First-principles data

r2SCAN-D4/SMD//B3LYP-D4 run on the aqueous cleavage of the Si-O bond of Si(CH3)3-OSiH3 (a cluster model of a low-k organosilicate) by H3PO4 with H3O⁺, 3 further explicit waters, etchant at 1 mol/L, its parts already together, direct path with no adduct (remark: this method missed its lab check) finished: Gibbs energy change ΔG for forming the prereaction complex from the separated reactants at 25 °C = 21.3 kJ mol⁻¹, activation free energy with respect to the isolated reactants at 25 °C (Si–O scission with new Si–O bond formation and 2 H transfers) = 91.1 kJ mol⁻¹, free energy of the product complex with respect to the isolated reactants at 25 °C = 15.9 kJ mol⁻¹
PBE0-D3(BJ)/SMD//B3LYP-D4 run on the aqueous cleavage of the Y-O bond of Y(OH)F(H2O)-OY(OH)2(H2O) (a cluster model of Y2O3) by HF, 3 further explicit waters, etchant at 1 mol/L, a path on which the metal first binds the new group (remark: this method missed its lab check; includes the metal's uptake of water; the metal may hold too few waters; forms with a further bridge, which can be much lower, were left out) finished: Gibbs energy change ΔG for forming the prereaction complex from the separated reactants at 25 °C = -88.4 kJ mol⁻¹, first transition-state free energy referenced to the reactants at infinite separation (yttrium–fluorine bond formation, 25 °C) = -55.2 kJ mol⁻¹, Gibbs free energy at 25 °C of intermediate Int1 (after the metal binds a new ligand other than water, before bond cleavage) referenced to the infinitely separated reactants = -109.4 kJ mol⁻¹, ΔG of the second intermediate vs. separated reactants (bond intact, new ligand other than H2O on the metal, 25 °C) = -72.4 kJ mol⁻¹, G_rel of the 3rd TS (Y-O bond-breaking step, T = 25 °C, zero at isolated reactants) = -72.7 kJ mol⁻¹, free energy of the product complex with respect to the isolated reactants at 25 °C = -86.1 kJ mol⁻¹
r2SCAN-D4/SMD//B3LYP-D4 run on the aqueous cleavage of the Si-O bond of Si(OH)3-OSn(OH)3 (a cluster model of a silicate of Sn) by water, 3 further explicit waters, in pure water, associative path (remark: this method missed its lab check; includes the metal's uptake of water; the metal may hold too few waters; forms with a further bridge, which can be much lower, were left out) finished: Gibbs energy change ΔG for forming the prereaction complex from the separated reactants at 25 °C = -51.3 kJ mol⁻¹, Gibbs free energy difference ΔG at 25 °C of transition state 1 (Si-O formation accompanied by H transfer) with respect to the sum of the isolated reactants = 10.0 kJ mol⁻¹, Gibbs energy of the addition intermediate at 25 °C measured from the isolated reactants = -6.4 kJ mol⁻¹, free energy of the second transition state (Si–O bond breaking) relative to the isolated reactants at 25 °C = 1.1 kJ mol⁻¹, free energy of the product complex with respect to the isolated reactants at 25 °C = -40.5 kJ mol⁻¹
ωB97M-V/SMD//B3LYP-D4 run on the aqueous oxidation of the Si-Si bond of SiH(SiH3)2-SiH3 (a cluster model of silicon) by HOCl, 3 further explicit waters, etchant at 1 mol/L, one-step oxidation (remark: this method missed its lab check) finished: Gibbs energy change ΔG for forming the prereaction complex from the separated reactants at 25 °C = 27.6 kJ mol⁻¹, Gibbs energy of the transition state relative to the separated reactants (2 Si-O bonds form, Si-Si breaks and O-Cl breaks, 25 °C) = 107.3 kJ/mol, free energy of the product complex with respect to the isolated reactants at 25 °C = -381.2 kJ mol⁻¹
LC-ωPBE-D3(BJ)/SMD//B3LYP-D4 run on Hf–O bond cleavage in Hf(OH)3-OHf(OH)3 (HfO2 cluster model) by HF2⁻ and NH4⁺ in aqueous solution, extra explicit H2O: 3, etchant: 1 mol/L, preassociated, pathway: metal binds incoming ligand first (remark: this method missed its lab check; includes the metal's uptake of water; the metal may hold too few waters; forms with a further bridge, which can be much lower, were left out) finished: Gibbs energy change ΔG for forming the prereaction complex from the separated reactants at 25 °C = -84.9 kJ mol⁻¹, first transition-state free energy referenced to the reactants at infinite separation (hafnium–fluorine bond formation, 25 °C) = -65.1 kJ mol⁻¹, relative Gibbs energy ΔG of the intermediate (bond uncleaved, incoming non-water group bound to the metal, 25 °C, separated reactants as zero) = -166.4 kJ mol⁻¹, free energy of the second transition state (Hf–O bond breaking) relative to the isolated reactants at 25 °C = -94.6 kJ mol⁻¹, free energy of the product complex with respect to the isolated reactants at 25 °C = -126.5 kJ mol⁻¹
LC-ωPBE-D3(BJ)/SMD//B3LYP-D4 run on Si–N hydrolysis of SiH2(NH2)-NHSiH3 (H-rich nitride/polysilazane cluster model) in pure water, +3 explicit H2O, pure H2O, associative (remark: this method missed its lab check) finished: Gibbs energy change ΔG for forming the prereaction complex from the separated reactants at 25 °C = 14.2 kJ mol⁻¹, first transition-state free energy referenced to the reactants at infinite separation (silicon–oxygen bond formation, 25 °C) = 78.9 kJ mol⁻¹, relative Gibbs energy of intermediate 1 (adduct, 25 °C, separated reactants = 0) = -15.5 kJ mol⁻¹, free energy of the hydrogen-transfer transition state TS2 with respect to the isolated reactants at 25 °C = 20.9 kJ mol⁻¹, Gibbs free energy change from the separated reactants to the second intermediate, an adduct, at 25 °C = 17.8 kJ mol⁻¹, relative free energy ΔG of the adduct INT3 at 25 °C with the separated reactants as reference = -4.6 kJ mol⁻¹
ωB97M-V/C-PCM//B3LYP-D4 run on Si-Si cleavage step of a-Si etching by aqueous OH⁻ (modeled at SiH2-SiH2 in the ring cluster SiH2(SiH2)5), 3 additional explicit water molecules, 1 M etchant, associative mechanism (remark: this method missed its lab check) finished: Gibbs energy change ΔG for forming the prereaction complex from the separated reactants at 25 °C = 39.7 kJ mol⁻¹, first transition-state free energy referenced to the reactants at infinite separation (silicon–oxygen bond formation, 25 °C) = 43.1 kJ mol⁻¹, relative Gibbs energy of intermediate 1 (adduct, 25 °C, separated reactants = 0) = 21.7 kJ mol⁻¹, relative Gibbs energy of TS2 (Si-Si cleavage, 25 °C, separated reactants = 0) = 46.2 kJ mol⁻¹, Gibbs free energy of the second intermediate (bond cleaved, new group on the central atom) relative to the separated reactants at 25 °C = 20.0 kJ mol⁻¹, relative Gibbs energy of the third transition state (hydrogen transfer, 25 °C, separated reactants = 0) = 27.8 kJ mol⁻¹
PBE0-D3(BJ)/SMD//B3LYP-D4 run on Ge-Cl cleavage by H2O(l) in Ge(OH)3-Cl, +3 explicit H2O, pure H2O, associative (remark: this method missed its lab check) finished: Gibbs energy change ΔG for forming the prereaction complex from the separated reactants at 25 °C = 8.9 kJ mol⁻¹, first transition-state free energy referenced to the reactants at infinite separation (germanium–oxygen bond formation, 25 °C) = 24.9 kJ mol⁻¹, relative Gibbs energy of intermediate 1 (adduct, 25 °C, separated reactants = 0) = 7.9 kJ mol⁻¹, Gibbs free energy change from the separated reactants to the second intermediate, an adduct, at 25 °C = 19.1 kJ mol⁻¹, G_rel of the 3rd TS (Ge-Cl bond-breaking step, T = 25 °C, zero at isolated reactants) = 25.1 kJ mol⁻¹, free energy of the product complex with respect to the isolated reactants at 25 °C = 5.4 kJ mol⁻¹
LC-ωPBE-D3(BJ)/SMD//B3LYP-D4 run on the aqueous cleavage of the Ge-O bond of Ge(OGeH3)(OH)2-OGeH3 (a cluster model of GeO2) by HF, 3 further explicit waters, etchant at 1 mol/L, associative path (remark: this method missed its lab check) finished: Gibbs energy change ΔG for forming the prereaction complex from the separated reactants at 25 °C = 12.9 kJ mol⁻¹, ΔG(separated reactants → TS1) for Ge-F formation with 2 H transfers at 25 °C = 46.0 kJ mol⁻¹, relative Gibbs energy of intermediate 1 (adduct, 25 °C, separated reactants = 0) = 23.5 kJ mol⁻¹, free energy of the hydrogen-transfer transition state TS2 with respect to the isolated reactants at 25 °C = 27.7 kJ mol⁻¹, Gibbs free energy change from the separated reactants to the second intermediate, an adduct, at 25 °C = 13.5 kJ mol⁻¹, G_rel of the 3rd TS (Ge-O bond-breaking step, T = 25 °C, zero at isolated reactants) = 32.7 kJ mol⁻¹
LC-ωPBE-D3(BJ)/SMD//B3LYP-D4 run on the aqueous cleavage of the Ga-P bond of Ga(OH)2(H2O)-PH2 (a cluster model of GaP) by water, 1 further explicit water, in pure water, hydrolysis (remark: this method missed its lab check; includes the metal's uptake of water; the metal may hold too few waters) finished: Gibbs energy change ΔG for forming the prereaction complex from the separated reactants at 25 °C = 2.1 kJ mol⁻¹, Gibbs energy of the first transition state relative to the separated reactants (3 H transfers, 25 °C) = 60.7 kJ/mol, G(intermediate) − G(separated reactants) at 25 °C (bond intact, no new metal-bound group other than water) = 9.6 kJ mol⁻¹, Gibbs energy of the second transition state relative to the separated reactants (Ga-O forms and Ga-P breaks, 25 °C) = 50.2 kJ/mol, free energy of the product complex with respect to the isolated reactants at 25 °C = 3.9 kJ mol⁻¹
LC-ωPBE-D3(BJ)/SMD//B3LYP-D4 run on Si-H bond cleavage in SiH(GeH3)F-H (SiGe cluster model) by aqueous OH⁻, 3 additional explicit water molecules, 1 M etchant, associative mechanism (remark: this method missed its lab check) finished: Gibbs energy change ΔG for forming the prereaction complex from the separated reactants at 25 °C = 35.1 kJ mol⁻¹, relative Gibbs energy of intermediate 1 (adduct, 25 °C, separated reactants = 0) = -19.2 kJ mol⁻¹, Gibbs free energy of the second intermediate (bond cleaved, new group on the central atom) relative to the separated reactants at 25 °C = 16.6 kJ mol⁻¹, free energy of the product complex with respect to the isolated reactants at 25 °C = -91.4 kJ mol⁻¹
ωB97M-V/SMD//B3LYP-D4 run on aqueous cleavage of the Si-O bond of Si(OSiH3)2(OH)-OSiH3 (a cluster model of SiO2) by water (helped by acetic acid), 3 additional explicit water molecules, 1 M etchant, associative mechanism (remark: this method missed its lab check) finished: Gibbs energy change ΔG for forming the prereaction complex from the separated reactants at 25 °C = 14.3 kJ mol⁻¹, first transition-state free energy referenced to the reactants at infinite separation (silicon–oxygen bond formation, 25 °C) = 60.4 kJ mol⁻¹, Gibbs energy of the addition intermediate at 25 °C measured from the isolated reactants = 53.8 kJ mol⁻¹, Gibbs free energy of TS2 (Si–O bond cleavage with 2 H transfers) relative to the separated reactants at 25 °C = 85.9 kJ mol⁻¹, free energy of the product complex with respect to the isolated reactants at 25 °C = 28.3 kJ mol⁻¹